Computed values

| compound | system | theory | remark | result |
|---|---|---|---|---|
| decomposition of surface-bound CH3CHO to surface-bound CH3CO and hydrogen adatom on Pt(111) | - | r2SCAN+rVV10//rev-vdW-DF2 | not checked against measurements | reaction energy with each species adsorbed separately -0.94 eV |
| silicon oxycarbide (amorphous, 9 at% C, 0 at% H, model formula Si42C10O64) | reaction Si-C + H2S → Si-SH + H-C of one molecule with one Si-C bond, cleavage of one 2.05 Å bond chosen for a low-lying transition state, between an attacked Si bonded to 2 O and 2 C and a leaving C bonded to 4 Si at 100°, 101° and 113° to the cleaved bond | transition-state theory on r2SCAN+rVV10 | not checked against measurements; the glass is a bond-switching model; no tunnelling or back reaction | log10 prefactor (s⁻¹, incl. ZPE term, 25 °C) 10.6; log10 of the rate constant in s⁻¹ from the pre-reaction complex at 400 °C -4.5; log10 of the reaction rate per bond in s⁻¹ at 400 °C, in equilibrium with the gas at 1 bar -7.6; log10 prefactor (s⁻¹, incl. ZPE term, 400 °C) 10.3; log10 of the rate constant in s⁻¹ from the pre-reaction complex at 900 °C 1.7; log10 of the reaction rate per bond in s⁻¹ at 900 °C, in equilibrium with the gas at 1 bar -2.4 |